Calculated properties

formula & space group & case & functional & remark & result \\
\hline
gas-phase reaction AlH(CH3)Cl → Al(CH3)Cl + H & - & - & PBE0-D3(BJ) & not checked against measurements & heat of reaction, ΔH, at 298 K 331.2 kJ mol⁻¹; ΔS$_{reaction}$ (T = 298 K, P = 1 bar) 109 J/(mol K) \\
hydroxylated monoclinic HfO2(-111), with 2.3 terminal OH and 2.3 bridging OH per nm², then modified (OH replaced by Cl: 0.8 per nm²) & - & recoil ejection of Cl from the surface, topmost Cl, bonded to 3 Hf atoms of the slab, initial velocity along the outward normal, 1.31 nm² supercell, T = 0 K & HSE06 on r2SCAN geometries & not checked against measurements & energy cost of removing a neutral chlorine atom with all atomic positions fixed 5.41 eV \\
CH$_3$F* dissociation to CH$_3$* + F* on the (110) face of the γ phase of TiAl, Al-terminated & - & - & rev-vdW-DF2 & not checked against measurements & ΔE$_r$ (each adsorbed species calculated separately) -1.72 eV \\
isolated system of one neutral oxygen atom and one neutral tungsten atom & - & lowest electronic state found, relative to the separated-atom limit & scalar-relativistic PBE0 & not checked against measurements; lacks spin-orbit coupling, which matters here & E$_{int}$ at R = 1.4 Å -3.490 eV; E$_{int}$ at R = 1.5 Å -5.740 eV \\
interstitially dissolved oxygen at the asymmetric 22° boundary between (10 $\bar{9}$ $\bar{1}$ 7) and (5 $\bar{1}$1 6 7) facing planes in hcp ruthenium & - & site ranked 114 of 136 by stability with a machine-learned interatomic potential (1 = most stable), 0.84 solute atoms/nm² & LAK + Landauer transport & the same calculation in r2SCAN missed its lab check on pure metals' clean boundaries & increase in resistance-area product over the clean boundary 0.074 fΩ m²; RA 0.738 fΩ m²; mean electron reflection probability for incidence from the (10 $\bar{9}$ $\bar{1}$ 7) grain 53.5 %; mean electron reflection probability for incidence from the (5 $\bar{1}$1 6 7) grain 54.6 %; Landauer G/A 0.7320 ×10¹⁵ S/m² \\
clean tungsten (110) surface & - & aniline adsorbed, supercell area of 1.13 nm² & r2SCAN+rVV10 & - & E$_{ads}$ of the molecule (negative = bound) -3.68 eV \\
H⁻ formation from gaseous InH$_3$(OH$_2$) by electron-induced ion-pair dissociation, leaving InH$_2$(OH$_2$)⁺ & - & - & r2SCAN-D4//ωB97X-D3(BJ) & not checked against measurements & reaction threshold energy from thermochemistry at 0 K 8.20 eV \\
rock-salt YSb & Fm$\bar{3}$m & geometry optimized at the r²SCAN level & HSE06 + Boltzmann transport with a constant mean free path & not checked against measurements; without dispersion, so weakly bound layers or chains may lie too far apart & Δρ$_⊥$/ρ$_0$ (orbital, averaged over three axes, Bλ = 100 T·nm) 2.0 %; Δρ$_⊥$/ρ$_0$ (orbital, averaged over three axes, Bλ = 1000 T·nm) 110 %; longitudinal orbital magnetoresistance Δρ/ρ at Bℓ = 100 T nm, averaged over three axes 0.13 %; longitudinal orbital magnetoresistance Δρ/ρ at Bℓ = 1000 T nm, averaged over three axes 1.6 % \\
aqueous oxidation of the Si-P bond of SiH2(OH)-PH2 (a cluster model of phosphorus-doped silicon) by peracetic acid & - & 1 M etchant, 3 extra explicit solvent waters, competing path to the lowest found, oxidation in multiple steps & r2SCAN-D4/SMD//B3LYP-D4 & this method missed its lab check & overall free-energy barrier ΔG‡ (25 °C, largest climb from the reactants or any earlier minimum) 46.7 kJ mol⁻¹ \\
low-density non-crystalline InGaZnO$_4$ (mass density 5.24 g/cm³) & - & Zn atom (bonded to 4 O; 3.37 Å from the defect) at an O vacancy (charge 0; the missing O was bonded to 1 In, 1 Ga and 1 Zn; nearest metals Ga at 1.5 Å, In at 1.9 Å, Zn at 3.0 Å, Zn at 3.4 Å and Zn at 3.7 Å) & LAK on r2SCAN geometries & such values missed their lab check; a learned potential made the glass & ⁶⁷Zn NQCC (C_Q) -15.6 MHz \\
h-BN-like ZnO with 66.7% Mg substitution on the cation sublattice, layers constrained to be planar & - & fully relaxed Mg$_{32}$Zn$_{16}$O$_{48}$ supercell, one special quasi-random structure & r2SCAN+rVV10 & - & crystal volume per cation-sublattice site 22.03 Å3; c/a lattice parameter ratio 1.225 \\
LuNiC$_2$ & Amm2 & - & DFT (PBEsol) & not checked against measurements; the lattice has imaginary phonons at 295 K in one or more functionals & areal ballistic conductance for transport normal to the (001) plane 0.206 ×10¹⁵ S/m²; areal ballistic conductance for transport normal to the (100) plane 0.589 ×10¹⁵ S/m²; areal ballistic conductance for transport normal to the (010) plane 0.264 ×10¹⁵ S/m²; areal ballistic conductance for transport normal to the (110) plane 0.475 ×10¹⁵ S/m²; areal ballistic conductance for transport normal to the (101) plane 0.517 ×10¹⁵ S/m²; areal ballistic conductance for transport normal to the (011) plane 0.245 ×10¹⁵ S/m² \\
amorphous SiO$_2$ surface bearing 4.1 OH groups per nm² & - & (1-ethyl-1,4-cyclohexadiene)(ethylbenzene)ruthenium adsorbed on a full inhibitor layer of butylphosphonic acid (bound by BuPO3H2 + OH* → PC4H10O3* + H2O; 3.4 per nm²), less one molecule per cell,, supercell area of 1.45 nm² & optB88-vdW//r2SCAN+rVV10 & not checked against measurements; one patch of a glass that a learned potential made; the slab has a lower form & E$_{ads}$ of the molecule (negative = bound) -1.44 eV \\
3C-SiC & F-43m & Co on Si's site, charge +1, no free-carrier scattering, 1e20 defects/cm³ & PBEsol (partly with r2SCAN force constants) + T-matrix and Boltzmann transport & the same calculation in r2SCAN missed its lab check on dopants that give free carriers; the defect's scattering is probably a little low; may not be converged in the phonon mesh; from a small supercell, whose images affect the defect strongly & lattice contribution to thermal conductivity at room temperature including boundary scattering with L$_b$ = 20 nm 29.4 W/m-K; lattice contribution to thermal conductivity at room temperature including boundary scattering with L$_b$ = 100 nm 65.1 W/m-K; lattice contribution to thermal conductivity at room temperature including boundary scattering with L$_b$ = 1000 nm 122 W/m-K \\
decomposition of adsorbed Sc(C$_2$H$_5$)I$_2$ to adsorbed ScI$_2$ and adsorbed C$_2$H$_5$ on Al/Sc-terminated Al$_3$Sc(111) & - & - & harmonic transition-state theory on r2SCAN+rVV10//rev-vdW-DF2 & the same calculation in rev-vdW-DF2 missed its lab check on barriers & log10(k$_f$/s⁻¹) at 200 °C 6.6; log10(k$_f$/s⁻¹) at 300 °C 7.7; log10(k$_f$/s⁻¹) at 400 °C 8.4; log₁₀(k_−1/s⁻¹), reverse step, per site with θ = 1 for each reacting adsorbate, T = 300 °C 9.5 \\
CHC on TiN(100) with mixed N/Ti termination & - & A = 1.07 nm² & optB88-vdW//rev-vdW-DF2 & not checked against measurements; at best metastable in rev-vdW-DF2; a forced packing, past saturation & mean energy of formation per adsorbate from CH$_4$(g) and H$_2$(g) at 11.2 per nm² 4.72 eV \\
B3 AlP & - & point defect C$_{i}$ & r2SCAN with HSE06 band edges & a lower state may be missing; such peaks were too low in GaN & PL peak position for radiative electron capture by the +1 charge state 1.08 eV \\
isolated system of one neutral scandium atom and one neutral silver atom & - & lowest-lying state found, central collision (b = 0), energy in the centre-of-mass frame & scalar-relativistic MP2 & not checked against measurements & r$_{min}$ at 1 eV 1.954 Å; r$_{min}$ at 3 eV 1.815 Å; r$_{min}$ at 10 eV 1.577 Å; r$_{min}$ at 30 eV 1.327 Å; r$_{min}$ at 100 eV 1.049 Å; r$_{min}$ at 300 eV 0.815 Å \\
Rh(acac)3* → Rh(acac)2* + acac* on H-precovered Rh(111) (7.6 H/nm²) & - & 1.57 nm² cell, acac: acetylacetonate & rev-vdW-DF2 & this method missed its lab check on clean surfaces' barriers; any barrier to entering the layer is left out; no saddle, and the path may rise further & highest energy on the proposed pathway, relative to the vapor-phase reactant -0.95 eV \\
near-interfacial (V_O + SH) defect in a-SiO$_2$/a-InGaZnO$_4$ heterostructure model 2 & - & z = 1.2 Å into amorphous InGaZnO$_4$, with z = 0 at interface 1 & HSE06 hybrid DFT & one site in one model; the passivant doesn't stay bonded at the defect; includes a wider rearrangement of the stack; not checked against measurements & binding energy (positive if bound) relative to a free SH radical, charge +1 before and after 4.61 eV \\
amorphous 1:3:6 indium-gallium-zinc oxide & - & In atom (bonded to 6 O at 2.11 to 2.36 Å), undefected host, quenched structure no. 4 & LAK on r2SCAN geometries & such values missed their lab check, which had only other elements; a learned potential made the glass & ¹¹⁵In C_Q 164 MHz \\
NiSi & Pnma & MnP structure with b < a < c, under uniaxial tensile stress in the [100] direction & RPBE & not checked against measurements; not well converged with the k-mesh, so an early peak may not be real & engineering strain corresponding to the ideal tensile strength 2.8 % \\
the transition state of the gas-phase oxidative addition WCp2 + HCl → WHCp2Cl & - & singlet path & ωB97X-D3(BJ) & - & distance between the Cl and H atoms of the bond being broken 1.30 Å; Mayer bond order (MBO) of the Cl–H bond being broken 0.91; d(W–Cl) of the forming bond 2.58 Å; Mayer bond order of the incipient W···Cl bond 0.41; d(W–H) of the forming bond 2.73 Å; Mayer bond order of the incipient W···H bond 0.03 \\
CsCl-type NiAl(110) / about 10 Å of melt-quenched W2N / CsCl-type NiAl(110) junction & - & ground state among 3 small samples only, first-named layer at the bottom, close-packed rows parallel across the stack & RPBE & the same calculation in r2SCAN missed its lab check; a learned potential made the glass; the film has reacted with the leads & rigid-separation work at the weakest cleavage plane 2.46 J/m^2; relaxed work of separation at the weakest unrelaxed cut 1.27 J/m^2; rigid work of separation (between the lower NiAl and the W2N) 2.46 J/m²; rigid work of separation (between the W2N and the upper NiAl) 3.62 J/m² \\
H_i in a-In-Ga-Zn-O (In:Ga:Zn = 5:1:6) & - & charge state -1, H forms a hydroxyl on an O with two Zn neighbours (2.07, 2.11 Å) and one In (2.23 Å), nearest other O 1.71 Å from H & r2SCAN meta-GGA & a learned potential made the glass; this method's wavenumbers just missed their lab check & harmonic O-H stretching frequency 3152 1/cm; R_O-H 0.992 Å; net Bader charge of H 0.58 e \\
isolated system of one neutral palladium atom and one neutral tungsten atom & - & lowest-lying state found, central collision (b = 0), energy in the centre-of-mass frame & scalar-relativistic ωB97M-V & not checked against measurements & r$_{min}$ at 300 eV 0.953 Å; r$_{min}$ at 1000 eV 0.725 Å; r$_{min}$ at 3000 eV 0.534 Å \\
amorphous 3:1:2 indium-gallium-zinc oxide & - & O atom (neighbours Zn at 1.91 Å (which has 4 O), In at 2.03 Å (4 O), In at 2.12 Å (5 O)), undefected host, quenched structure no. 3 & r2SCAN meta-GGA & not checked against measurements; a learned potential made the glass & ΔE$_B$(O 1s, initial state) with respect to the pristine-film O average 0.04 eV \\
HI on Si(100)-(2×1) with each dimer atom capped by a single Cl & - & intact molecule, surface coverage 0.85 nm^-2 & r2SCAN+rVV10 & - & q$_{ads}$ (Bader, net) 0.01 e; adsorbate-induced shift of the vacuum level 0.12 eV \\
Ga$_{0.75}$Sc$_{0.25}$N (wurtzite), Lu content 16.7% of cation sites & - & fully relaxed Ga$_{28}$Sc$_{12}$Lu$_8$N$_{48}$ supercell, one special quasi-random structure & r2SCAN+rVV10 & - & density 6.193 g/cm^3; effective polar-mode frequency perpendicular to the c-axis 521 1/cm; effective polar phonon frequency for E ∥ c 423 1/cm \\
Al_Ru substitution at the CSL Σ7 (321)[$\bar{1}$11] symmetric tilt boundary in RuAl (CsCl structure) & - & boundary-plane supercell of 1.00 nm² containing one antisite atom & r2SCAN meta-GGA & not checked against measurements; the host has moments that may be an artifact & Rice-Wang change in work of separation per antisite atom, with the antisite atom at its most stable site on either fracture surface (negative = embrittling) -1.05 eV; change in work of separation normalized by interface area, antisite atom at its most stable site on either fracture surface -0.17 J/m^2; ΔE$_{seg}$^s, bulk RuAl substitutional site → most stable site on either fracture surface, antisite atom (negative if segregation is favored) -1.65 eV \\
adlayer of SiF on the Si termination of NiSi$_2$(111) & - & A = 1.15 nm² & optB88-vdW//rev-vdW-DF2 & not checked against measurements; the surface itself rearranges & integral formation energy per adsorbate at 11.3 nm⁻² coverage, vs. HF(g), SiH$_4$(g) and H$_2$(g) -1.17 eV \\
gas-phase dissociative electron attachment e⁻ + HfBr(NMe2)2 → Hf(NMe2)2 + Br⁻ & - & - & ωB97M-V//ωB97X-D3(BJ) & not checked against measurements & reaction threshold energy from thermochemistry at 0 K 1.16 eV \\